| crystal | space group | case | functional | remark | result |
|---|---|---|---|---|---|
| the reaction MoOF2* → MoOF* + F* on Mo(110) | - | - | harmonic transition-state theory on RPBE//rev-vdW-DF2 | - | log₁₀ of the forward rate constant kf (s⁻¹) at 200 °C 7.1; log₁₀ of the forward rate constant kf (s⁻¹) at 300 °C 8.1; log₁₀ of the forward rate constant kf (s⁻¹) at 400 °C 8.8; log10 kb (s⁻¹ per site, unit coverages) at 300 °C 5.6 |
| HfO2(-111) (monoclinic phase, bare surface) | - | etch step *HfF + HF(g) → *HfF-F + H (on 1 O) (HF splitting its H-F bond; once the site has reacted with 1 HF), lateral cell area of 1.31 nm² | HSE06-D3(BJ)//r2SCAN+rVV10 | not checked against measurements | adsorption energy of the reactant in the initial state, negative when bound -1.13 eV; ΔE_rxn (separated reactants → product) -1.33 eV |
| Si–Si oxidation by HO2⁻(aq) in silicon modeled as the SiH2(OH)-Si(SiH3)3 cluster | - | 3 more waters included explicitly, 1 mol dm⁻³ etchant, oxidation proceeds stepwise | ωB97M-V/SMD//B3LYP-D4 | this method missed its lab check | electronic energy change on forming the reactant complex from the isolated reactants -74.6 kJ mol⁻¹; Eel(TS1, Si-O formation) − Eel(separated reactants) -46.1 kJ mol⁻¹; ΔEel(separated reactants → intermediate adduct) -77.5 kJ mol⁻¹; electronic energy of the second transition state relative to the separated reactants (Si-O forms, Si-Si breaks and O-O breaks) -57.3 kJ/mol; electronic energy of the post-reaction complex with respect to the separated reactants -574.6 kJ mol⁻¹ |
| B_Ru in RuAl(100) (Al-terminated, site depth 1.3 Å) | - | off-site relaxation of B | BEEF-vdW on rescaled rev-vdW-DF2 geometries | the same calculation in rev-vdW-DF2 missed its lab check on pure metals | formation energy of substitutional B at the Ru site relative to BH3(g) − 3/2 H2(g) and Ru(s) 1.77 eV; seg. energy (ref. like site at depth 4.3 Å, negative favors this site) 0.28 eV |
| cubic In2O3 | - | Mg substitutional on In next to a F substitutional on O, S = 1/2 center of charge +1 and roughly C1 symmetry, on the In site coordinated by 6 O at 2.18 Å on average | DD-PBE0 on HSE06 geometries | - | net spin magnetization summed over all F sites 0.00 electrons; net spin magnetization summed over all In sites -0.03 electrons; net spin magnetization summed over all Mg sites 0.00 electrons; net spin magnetization summed over all O sites 1.03 electrons |
| clean NiAl(110) surface | - | surface Al atom (bonded to 6 Ni and 2 Al, and to Cl of the adsorbate; 0.2 Å above the adsorbate-free surface's top heavy atom; one of 4 alike) beside intact adsorbed MoCl5, coverage 1.08 × 10¹⁴ cm⁻² | PBEsol ΔSCF on r2SCAN+rVV10 geometries | its lab check passed, but had no case like this; may be in another magnetic state | Al 2p3/2 CLS relative to the substrate component -0.02 eV |
| one HCl molecule + free-standing holey graphene (ten-atom vacancy of two fused rings, 8 rim atoms each decorated with a single H) | - | - | transition-state theory on HSE06-D3(BJ) on r2SCAN+rVV10 geometries | not checked against measurements; rough, by a factor of ten or more; no tunnelling | log10(rate/s⁻¹) for single-pore barrier crossing from the gas (p = 1 bar, T = 25 °C) -0.1; log10(rate/s⁻¹) for single-pore barrier crossing from the gas (p = 1 bar, T = 400 °C) 3.2 |
| fcc Al(100) capped with a thin melt-quenched TiN layer | - | layer loading 44 atoms per square nanometre, mean of 2 model structures, 128 Å² cell in plane | r2SCAN | a learned potential made the layer | d_Al-N (mean, added atom–substrate bonds) 1.94 Å; d_Al-Ti (mean, added atom–substrate bonds) 2.88 Å |
| zinc-blende InP | F-43m | H on P's site, neutral, H relaxed off the site, like an interstitial beside a vacancy, 1e20 defects/cm³ | r2SCAN + T-matrix and Boltzmann transport | this method missed its lab check | κ_lat at 300 K with the defects modeled as pure mass disorder 56.7 W/(m·K); lattice thermal conductivity at 300 K with defect scattering from force-constant changes only 17.0 W/(m·K) |
| the reaction CHC(C)C* → CCC* + CH* on Ru(10-15) | - | - | r2SCAN+rVV10//rev-vdW-DF2 | the same calculation in rev-vdW-DF2 missed its lab check | barrier height from the adsorbed reactant to the transition state 0.63 eV |
| (0001) surface of β-Si3N4 terminated by F (6.0 nm⁻²) and NH (6.0 nm⁻²) | - | etch step (*N)2(*NH)SiF + CHF3(g) → (*N)2SiF2···*NH(CHF2) (CHF3 adding across the Si-N back bond (to *NH)), periodic slab with a lateral area of 1.50 nm² | r2SCAN+rVV10 | so low a frequency is only rough | lower bound on the imaginary frequency of the transition state 135 cm-1 |
| gaseous Ni(CO)3(PMe3) | - | name: tricarbonyl(trimethylphosphine)nickel | ωB97X-D3(BJ) | - | center–ligand internuclear distance R(Ni–C) 1.815 Å; Ni–P separation 2.204 Å; C-Ni-C bond angle 113 degrees; C-Ni-P bond angle 106 degrees |
| gas-phase dissociative electron attachment e⁻ + SiHMe2 → SiMe2 + H⁻ | - | - | ωB97M-V//ωB97X-D3(BJ) | not checked against measurements | 0 K thermochemical threshold energy 1.91 eV |
| 4H-SiC | - | Cu substitutional on Si, at a hexagonal (h) Si lattice site, total spin moment 2 μB in the +1 charge state and 3 μB in the 0 charge state | r2SCAN | the spin is unsure; one charge would lose its carrier to a band | mass-weighted atomic displacement between the relaxed +1 and 0 charge states 0.38 amu^½ Å; maximum displacement of any atom between the q = +1 and q = 0 geometries 0.03 Å |
| an O vacancy near the interface of Al2O3 on 4H-SiC(0001) | - | 5.9 Å into the amorphous Al2O3 from interface 1, the Si face, (0001), of 4H-SiC against Al2O3, at a site bonded to 3 Al | HSE06 | one site in one model; a metastable level; includes a wider rearrangement of the stack; not converged with the cell's size; this method missed its lab check | vertical +1-to-0 level measured from the valence band maximum of 4H-SiC 2.89 eV; E(q = 0, geometry of q = +1) − E(q = 0, relaxed geometry) 1.49 eV; vertical 0-to-+1 level measured from the valence band maximum of 4H-SiC -0.05 eV; E(q = +1, geometry of q = 0) − E(q = +1, relaxed geometry) 1.46 eV; ΔQ between the relaxed geometries of charge states +1 and 0 2.8 amu^½ Å |
| o-phase HfO2(100) on an amorphous Al2O3 layer | - | mean line of the regular Hf atoms inside the orthorhombic HfO2 in a stack | r2SCAN ΔSCF on HSE06 geometries | one small model of the interface | difference of the Hf 4f binding energy from that of gaseous HfF4 (the solid's counted from the valence band maximum of orthorhombic HfO2, and the gas's from the vacuum level) -10.82 eV |
| an interstitial H2 molecule in amorphous Ga-Zn oxide (Ga:Zn = 1:2) | - | Fermi level at the conduction band minimum, against H2 gas | HSE06 | a learned potential made the glass; not checked against measurements | standard deviation of the formation energy across sites next to voids where H2 remains intact (q = 0) 0.08 eV |
| SiH(CH3)2(a) → Si(CH3)2(a) + H(a) on the Cu(111) facet | - | - | rev-vdW-DF2 | this method missed its lab check | barrier height from the adsorbed reactant to the transition state 0.34 eV |
| Cl in place of one W atom 2.2 Å below the W(110) surface | - | - | BEEF-vdW on rescaled rev-vdW-DF2 geometries | the same calculation in rev-vdW-DF2 missed its lab check on pure metals | E_sub (Cl from HCl(g) − ½H2(g), W to W(s)) 5.01 eV; seg. energy (ref. like site at depth 4.4 Å, negative favors this site) -0.25 eV |
| amorphous InGaZnO4 film surface with an areal OH density of 6.9/nm² | - | reaction O-[C3H9Si]* + Hf(NMe2)4 → O-Hf(NMe2)3* + [C3H9Si]NMe2 (Hf(NMe2)4 = tetrakis(dimethylamido)hafnium) at a full inhibitor layer of (dimethylamino)trimethylsilane (bound by SiMe3(NMe2) + H* → SiC3H9* + C2H7N; 3.4 per nm²), cell footprint 1.16 nm², gas pressure set to 10 Pa | transition-state theory on optB88-vdW//r2SCAN+rVV10 | not checked against measurements; from a constrained structure, not a true saddle; one patch of a glass that a learned potential made; the slab has a lower form; with estimated vibrations | log10(net TOF / s⁻¹) at 150 °C, without competing reactions -28.9; log10(net TOF / s⁻¹) at 250 °C, without competing reactions -24.5; log10(net TOF / s⁻¹) at 350 °C, without competing reactions -21.5 |
| C2H4 adsorbed on fluorinated wurtzite ZnO(10-10), with 11.9 F per nm² | - | coverage 0.75 per nm², intact | r2SCAN+rVV10 | the surface is metastable, as it has a lower form; a bond of the surface opens | distortion energy of the surface on adsorption 0.65 eV; energy cost of distorting the adsorbate from its free geometry to its adsorbed geometry 0.02 eV; interaction term of the adsorption energy, with adsorbate and surface in their deformed geometries -1.33 eV; non-local van der Waals contribution to the adsorption energy -0.11 eV; change in zero-point energy upon adsorption 0.07 eV; highest harmonic vibrational frequency of the adsorbate 3224 cm-1 |
| CH3CH2CH2CH on the Si/Ti-terminated C54 TiSi2(131) surface (a < b < c setting) | - | - | rev-vdW-DF2 | - | total net Bader charge summed over the adsorbate atoms -1.16 e; adsorbate-induced work function change, one adsorbate per 1.11 nm² -0.45 eV; highest harmonic wavenumber of the adsorbate 3012 cm-1 |
| aqueous-phase [TaCl2(OH)3(H2O)] | - | octahedral, spin multiplicity 1 | ωB97M-V/SMD//B3LYP-D4 with no outer waters | - | intrinsic atomic orbital (IAO) charge of the Ta atom 1.80 e; average IAO charge per Cl ligand -0.53 e; average intrinsic atomic orbital (IAO) charge per OH ligand -0.31 e; aqua ligand charge (IAO) 0.20 e; partial charge on the most positive H atom from intrinsic atomic orbital analysis 0.448 e |
| amorphous In-Ga-Zn-O (In:Ga:Zn = 4:2:3) | - | O atom (neighbours Ga at 1.88 Å (which has 4 O), Zn at 1.97 Å (4 O), Zn at 2.08 Å (4 O), In at 2.18 Å (6 O)), non-defective cell, melt-quench realization 5 | LAK ΔSCF on r2SCAN geometries | not checked against measurements; a learned potential made the glass | ΔEB(O 1s) with respect to the pristine-film O average 0.36 eV |
| AlF3 adsorbed at the Al-terminated γ-TiAl(110) surface | - | - | r2SCAN+rVV10//rev-vdW-DF2 | the same calculation in rev-vdW-DF2 missed its lab check; the slab's lower magnetic state isn't used | energy of adsorption (negative = exothermic) -2.48 eV; energy of formation from Al(s), HF(g) and H2(g) -6.27 eV |
| gaseous SiCl2(NEt2)⁻ | - | singlet, anion of: dichloro(diethylamido)silicon | ωB97X-D3(BJ) | - | zero-point energy 3.874 eV |
| Nb3B2 | P4/mbm, tetragonal | - | r2SCAN+rVV10//rev-vdW-DF2 | not checked against measurements | ΔfH at T = 298 K within the harmonic approximation -0.734 eV/atom |
| self-trapped holes (a peroxide at charge +2) in amorphous Ga-Zn oxide (Ga:Zn = 5:1) | - | on atoms within a few Å of an O site at the top of the valence band, originally bonded to Ga at 1.83 Å, Ga at 1.84 Å, Zn at 2.01 Å, Fermi level at the conduction band minimum, against the perfect film | HSE06 | a learned potential made the glass; not checked against measurements, and a related check on crystals missed; one site in one model | defect formation energy E^f[X^q] for q = +2 5.31 eV |
| the gas-phase oxidative addition Mo(CH2CHCH2)Cp(CO) + Si2H6 → Mo(CH2CHCH2)(SiH3)2Cp(CO) | - | - | ωB97X-D3(BJ) | - | entropy of reaction at 298 K and 1 bar -203.6 J/(mol K); ZPE correction to ΔH_rxn 18.6 kJ mol⁻¹ |
| solid Mo(C10H9)(allyl)(CO)2 (C10H9 has SMILES Cc1cc2cccc[c-]2c1) | - | molecular crystal, space group P21/c, Z = 4 in the primitive cell | PBE0-D4//rev-vdW-DF2 | the same calculation in rev-vdW-DF2 missed its lab check on differences between like compounds | electronic energy change on sublimation (no vibrational terms) 102.0 kJ mol⁻¹; heat of sublimation at 298 K (approximated as static energy − 2RT) 97.1 kJ mol⁻¹; dispersion component (D4) of the static energy of sublimation 107.3 kJ mol⁻¹ |
| reactant complex (RC) for MoOF4 + SiH(NH2)3 → MoH(O)F3 + SiF(NH2)3 in the gas phase | - | singlet; second reactant: a molecular model of a hydride on nitride; surface modeled: silicon nitride | PBE0-D3(BJ)//ωB97X-D3(BJ) | not checked against measurements | H_rel (298 K, separated reactants as zero) -88.4 kJ mol⁻¹ |
| the gas-phase reaction Si(CH3)3(OCH(CH2N(CH3)2)(CH3)) → Si(CH3)3(OCHCH3) + CH3N(CH2)CH3 | - | - | a collision-limit estimate on ωB97M-V//PBE0-D3(BJ) with Lindemann falloff | not checked against measurements | log10 of the upper limit to the rate constant in s⁻¹ at 300 °C in 100 Pa of N2 -7.6 |